First-principles data

Experimentally, unstrained SiC (phase not stated) has a hole mass of 1 m_e (mean value). At the GFN1-xTB (tight binding) level, 14H-silicon carbide (+1% equibiaxial strain in (10-10)) shows a m<sub>h</sub>* (harmonic average over directions) of 1.032 m0.
At the MACE-MPA-0 (machine-learned potential) level, CrRuAs<sub>2</sub> (Pmc2<sub>1</sub>) (remark: without LO-TO splitting) shows a highest optical phonon frequency at Γ of 226 cm^-1.
According to PET-MAD-S 1.6 (machine-learned potential), CuAu-I ordered In<sub>0.5</sub>Ga<sub>0.5</sub>As (P-4m2) has an elastic constant C<sub>44</sub> of 42.36 GPa, a Voigt-Reuss-Hill Poisson ratio ν<sub>VRH</sub> of 0.268, an empirical Vickers hardness estimate of 4.824 GPa, an aggregate compressional wave velocity V<sub>P</sub> of 4.308 km s⁻¹, an aggregate shear-wave velocity V<sub>S</sub> of 2.426 km s⁻¹ and an elastic Debye temperature θ<sub>D</sub> of 272.8 K.
At the LDA level, B11 TiAg shows a DOS within ~0.2 eV of E<sub>F</sub> of 0.442 states/eV per atom and a mean Fermi velocity ⟨v<sub>F</sub>⟩ of 4.101 10⁵ m/s.
At the LDA level, GeGaInTe<sub>4</sub> (I-4m2) shows a V/N of 28.2 Å3/atom.
At the rev-vdW-DF2 level, SbBN<sub>2</sub> (P-3m1) shows an E<sub>f</sub> of 0.39 eV atom⁻¹.
According to PBE, Pb<sub>2</sub>Sn<sub>2</sub>S<sub>2</sub>TeSe (Pmm2) (+2% equibiaxial strain in (001)) has a strain energy of 5.256 meV/atom and an average in-plane stress (tensile positive) of 1.423 GPa.
According to SevenNet-l3i5 (machine-learned potential), Mg<sub>2</sub>AuAgZn<sub>2</sub> (P-6m2) (remark: without LO-TO splitting) has a highest optical phonon frequency at Γ of 256 cm^-1.
At the PBE level, ordered Zr<sub>0.5</sub>Ti<sub>0.5</sub>N (P4/mmm) shows a DOS within ~0.2 eV of E<sub>F</sub> of 0.429 states/eV per atom and a mean Fermi velocity ⟨v<sub>F</sub>⟩ of 7.075 10⁵ m/s.
At the LDA level, ordered Sn<sub>0.5</sub>Ge<sub>0.5</sub>Se<sub>2</sub> (P-3m1) (remark: doubtful: it relaxed to a cell whose proportions differ from the given one's by over 8%) shows an isotropic shear modulus μ (Hill approximation) of 15.63 GPa, an E<sub>Hill</sub> of 42.46 GPa, an elastic constant C<sub>11</sub> of 110.1 GPa, an elastic constant C<sub>12</sub> of 43.50 GPa, an elastic constant C<sub>13</sub> of 46.13 GPa and an elastic constant C<sub>33</sub> of 41.41 GPa.
At the rigid-ion Morse (force field) level, ordered Ge<sub>0.5</sub>Si<sub>0.5</sub>O<sub>2</sub> (I-4) (remark: doubtful) shows a V/N of 18.9 Å3/atom.
According to PBE+U, MgCr3Ni4O12 (Im-3) has a V/N of 9.8 Å3/atom.